NbTaW (Imma, no. 74); PBEsol (remark: without LO-TO splitting); top zone-centre optical mode 291 1/cm